Simulation summary

| crystal | space group | case | functional | electronic DOS in a window of about ±0.4 eV centered on the Fermi energy [states/eV per atom] |
|---|---|---|---|---|
| Hf4MoC5 | R-3m | neutral C interstitial, 30-atom cell | TM | 0.223 |